At the DFT-r2SCAN level, Cl at the Σ27 (115)[1-10] symmetric tilt grain boundary in fcc Cu (substituting for Cu 1.0 Å from the boundary plane, one solute atom per 1.00 nm²) (remark: this method missed its lab check) shows an E_seg vs. substitutional solute in bulk Cu (E_seg < 0: segregation favored) of -0.53 eV.
According to DFT-r2SCAN, Si segregant at the N-terminated Cu(111)/TiN(111) coincidence interface (solute at an Cu site, 0.8 Å from the interface plane, 0.66 nm² of interface per solute atom, matching 4:3 surface unit cells, rotated 30°, TiN at -2.4% and -2.4% strain) (remark: not checked against measurements; an idealized interface, with no sites tried inside the TiN) has an E_seg vs. substitutional solute in bulk Cu (E_seg < 0: segregation favored) of 0.17 eV.